Calculated properties

Crystal  Symmetry  Functional  Remark  Enthalpy of formation [eV/atom]  experiment
AgIrS2  P-3m1  RPA@r2SCAN  -  -0.31  -
NbV2N  C2/m  PBEsol  -  -0.82  -
scheelite-type WBaO4  -  r2SCAN  -  -2.88  formation enthalpy = -407.7 kcal/mol (298 K)
AgZnAsO4  Cmcm  MS-B86bl  doubtful: it includes the strain energy of another functional's geometry  -0.87  -
Se2Br  C2/m  rVV10  -  -0.18  -
TiW2Se4Te2  P3m1  r2SCAN+rVV10  -  -0.56  -
AlGa5As6  P31m  PET-OMat-S+D3(BJ) (machine-learned potential)  -  -0.30  -
Cd3Mg5C4  P-43m  PBEsol  -  0.52  -
ScGe2SbSe5  Cm  HSE06  -  -0.65  -
Zn2HfMg  Fm-3m  BEEF-vdW  -  -0.12  -
HfZr3N2  Amm2  TPSS  doubtful: it includes the strain energy of another functional's geometry  -1.33  -
Al3IrTi2  R-3m  TPSS  doubtful: it includes the strain energy of another functional's geometry  -0.61  -
HfSiC2  P3m1  r2SCAN  -  -0.21  -
Be2FrBO3F2  R32  BEEF-vdW  -  -2.88  -
ZnMg4SSeTe3  Cm  LDA  doubtful: it includes the strain energy of another functional's geometry  -0.89  -
Al3GaZr2  R-3m  PET-MAD-S 1.6 (machine-learned potential)  -  -0.61  -
Cd3GeI8  R-3m  rVV10  -  -0.86  -
PbGaS  R-3m  rev-vdW-DF2  -  -0.35  -
AlYSi  P-6m2  PBEsol  -  -0.66  -
Zn2Mg2S2SeTe  Pm  PBEsol  -  -0.93  -
GaCu7  Fm-3m  r2SCAN  -  -0.05  -
Zn10PtPd  C2/m  PET-OMat-S (machine-learned potential)  -  -0.23  -
Nb2Hf  P-6m2  SCAN  -  0.20  -
Y3PdAl5  P-62m  rSCAN  -  -0.74  -
TlPt2Ti2Sb  I-42d  r2SCAN  -  -0.74  -
PtNi4Hf  F-43m  r2SCAN  -  -0.51  -
CaInSnH  P3m1  LDA  -  -0.38  -
Pt5Ba  P6/mmm  HSE06  -  -0.57  -
AlIn3N3As  Pm  HSE06  -  -0.06  -
CdSiP2  I-42d  LDA  doubtful: it includes the strain energy of another functional's geometry  -0.20  formation enthalpy = -108.8 kJ/mol
MoHfTi2C4  P2/m  HSE06  doubtful: it includes the strain energy of another functional's geometry  -0.74  -
L21 AlRu2Ti  -  PET-OMat-S (machine-learned potential)  -  -0.74  -